Simulation summary

According to r2SCAN on HSE06 geometries, the point defect Co_Hf in m-HfO2 (charge -2, spin 3/2, about C1 symmetry, nucleus: O with 2 Hf at 1.98 to 2.05 Å and 1 Co at 2.09 Å, 2.09 Å from the atom with the most spin) has an oxygen-17 quadrupole coupling constant (QCC) of -1.33 MHz and a net spin within the atom's Voronoi cell of 0.038 electrons.
At the r2SCAN on HSE06 geometries level, C_O-N_O in alpha-quartz SiO2 (charge 0, spin 1/2, about C1 symmetry, nucleus: O with 2 Si at 1.61 to 1.62 Å, 2.81 Å from the atom with the most spin) shows an oxygen-17 quadrupole coupling constant (QCC) of -5.22 MHz and a net spin within the atom's Voronoi cell of 0.021 electrons.